Simulation summary

1. Ca8HgGe15O40 (Cm): HSEsol calculated band-gap energy (incl. SOC) 2.97 eV, density 5.43 g/cm3, formation energy ΔEcp relative to the most competing phases 27 meV atom⁻¹